formula, space group, theory, mass per unit volume [g/cm³], ΔE vs. competing phases [meV/atom], atomization energy per atom [eV/atom], experiment
dilithium tungstate, No. 63, DFT (PBE), 5.01, 57, 5.66, -
NaCl-type thallium monoiodide, -, DFT (PBE), 6.08, -303, 2.34, "TlI (Cmcm): cohesive energy = 2.1 eV per atom; TlI (yellow rhombic, Cmcm): density = 7.1 g/cm³"